Calculated properties

compound	symmetry	system	method	remark	result
MgIr₂In	#225	-	HISS	-	density of states within about 0.2 eV of the Fermi level 0.206 states/eV per atom; mean Fermi velocity 12.33 10⁵ m/s
NaCuZrTe₃ (0 0 1) surface	#62	5.4 Å slab	PBEsol	-	electron affinity 4.25 eV
La₂Au₇Al₃	#10	neutral V_Au (site 5 of 5), 24-site supercell, all Δμ = 0 relative to the elemental phases	HSE06	doubtful: it includes the strain energy of another functional's geometry	formation energy 1.22 eV
Mg₇Au	#225	neutral Oᵢ, 64-site supercell, μ_Au at the Au-rich limit	LDA	doubtful	formation energy -5.42 eV
Cu₂ZrSSeTe (0 0 1) surface	#12	21.1 Å slab	r²SCAN	-	calculated band gap 0.32 eV
Zr₄NbC₄ (0 0 1) surface	#87	9.3 Å slab	r²SCAN	-	work function 3.41 eV
Y2ZrZn3	P-3m1	(10-10) surface, 12.6 Å film	MGGAC	-	density of states within about 0.2 eV of the Fermi level 0.871 states/eV per atom
CoNi₃Cu₄	#115	Fe_Co, 1 in every 4 substituted	PBEsol	-	substitution energy -0.28 eV
La₂PdSi₃	#191	neutral Laᵢ, periodic cell with 24 atoms	r²SCAN	-	largest shift of a host atom 0.625 Å
TaSn2S4Se2	P-3m1	neutral Sn interstitial, 36-atom cell, from the pure elements	HSE06+D3(BJ)	doubtful: it includes the strain energy of another functional's geometry	formation energy 0.06 eV
Fr₂WOCl₅	#107	-	PBEsol	-	density of states within about 0.2 eV of the Fermi level 0.483 states/eV per atom; shear modulus (Hill average) 5.68 GPa; Young's modulus (Hill average) 14.59 GPa; elastic constant C11 17.39 GPa; elastic constant C12 6.39 GPa; elastic constant C13 8.67 GPa
Ti₅Ge (0 1 0) surface	#65	12.7 Å slab	r²SCAN	-	density of states within about 0.2 eV of the Fermi level 1.472 states/eV per atom
CoPSe (1 0 0) surface	#14	16.6 Å slab	r²SCAN	-	mean distance to the nearest neighbour 2.238 Å; distance between the film's outermost nuclei 14.98 Å; shortest distance between two atoms 2.124 Å
ZrI₂Cl	#40	Ta_Zr, 1 in every 8 substituted	optB88-vdW	doubtful	density of states within about 0.4 eV of the Fermi level 0.610 states/eV per atom
LaCO	#12	-	HSE06	-	calculated widest gap near the Fermi level 4.488 eV; calculated gap between filled and empty levels 4.488 eV
PtInF₆	#2	neutral V_In, 32-site supercell, all Δμ = 0 relative to the elemental phases	PBEsol	-	formation energy 3.62 eV